Compound & Symmetry & Method & Volume-normalized absorption cross section of a small nanosphere in water (400–700 nm) [μm²/μm³] & Volume-normalized absorption cross section of a small nanosphere in water (700–1350 nm) [μm²/μm³] \\
\hline
YCuGa4 & Cmcm & DFT (r2SCAN) & 10 & 3.3 \\
Fe$_2$CoPdN & #123 & DFT (r2SCAN) & 14 & 4.7 \\
CoTe$_2$ & #164 & r²SCAN+rVV10 & 18 & 6.4 \\
V$_2$CAs MAX phase & - & DFT (r2SCAN) & 15 & 4.5 \\
Sc3AuAl2 & P4/mmm & DFT (r2SCAN) & 18 & 4.8 \\
RaHg$_4$ & #139 & DFT (r2SCAN) & 20 & 5.4 \\
Sc$_3$Ga$_2$ & #127 & DFT (r2SCAN) & 24 & 5.4 \\
Sc$_3$Zn$_2$Al & #123 & DFT (r2SCAN) & 16 & 4.2 \\
Sc3PtSn3 & C2/m & DFT (r2SCAN) & 14 & 6.5 \\
YMg$_{11}$Rh & #12 & DFT (r2SCAN) & 15 & 4.3 \\
ZrTiN & #12 & DFT (r2SCAN) & 16 & 5.8 \\
VFeCo & #107 & DFT (r2SCAN) & 8.8 & 5.0 \\
Ca$_2$PtCu$_3$Al$_4$ & #115 & DFT (r2SCAN) & 30 & 3.4 \\
Ti4InSbN2 & P-6m2 & DFT (r2SCAN) & 17 & 4.8 \\
CaAg$_2$Sn$_2$ & #139 & DFT (r2SCAN) & 16 & 11 \\
La$_2$AlGe$_3$ & #44 & DFT (r2SCAN) & 16 & 5.9 \\
HfPd$_6$Te & #123 & DFT (r2SCAN) & 12 & 6.3 \\
Nb4SiB & P4/mcc & DFT (r2SCAN) & 11 & 3.5 \\
Ca$_2$Pd$_3$As$_2$ & #12 & DFT (r2SCAN) & 19 & 6.8 \\
Sr3Al2HfO9 & P-3m1 & DFT (r2SCAN) & 3.7 & 28 \\
ZrPd$_5$Au$_6$ & #71 & DFT (r2SCAN) & 15 & 4.7 \\
Ti$_2$Pd$_9$Ge & #123 & DFT (r2SCAN) & 8.9 & 2.5 \\
Mg$_3$Au$_2$Zn$_4$ & #12 & DFT (r2SCAN) & 13 & 2.5 \\
ZnGeAs$_2$ & #115 & DFT (r2SCAN) & 5.7 & 3.0 \\
ZrTiGa2 & Pmmm & DFT (r2SCAN) & 14 & 5.7 \\
La2IrGe3 & P6/mmm & DFT (r2SCAN) & 15 & 5.6 \\
Ta$_4$BTe$_8$ & #55 & r²SCAN+rVV10 & 11 & 5.2 \\
MgIr$_4$ZnGa$_2$ & #123 & DFT (r2SCAN) & 17 & 9.7 \\
MnFeIrGa & F-43m & DFT (r2SCAN) & 11 & 5.3 \\
La$_2$IrPdAs$_2$O$_2$ & #115 & DFT (r2SCAN) & 10 & 16 \\
Mg$_3$In$_2$Sn$_2$ & #12 & DFT (r2SCAN) & 9.1 & 3.9 \\
Ta$_4$Mo$_5$ & #139 & DFT (r2SCAN) & 11 & 3.9 \\